1. Ca4AgAu5 (P4/mmm): r2SCAN first-neighbor distance r(Au–Au) 2.87 Å, NN Ag–Au separation 2.93 Å, NN Ca–Au separation 3.05 Å